Within DFT-PBEsol, a (010) slab of ScNiP (space group Pnma, no. 62) (film thickness 5.6 Å) is found to have a specific surface energy of 2.17 J/m².
Within DFT-r2SCAN, neutral V_Se (site 3 of 6) in CdHg2Zn3Se6 (space group Pmm2, no. 25) (24-atom supercell, elemental reference states) is found to have a formation enthalpy of 1.70 eV.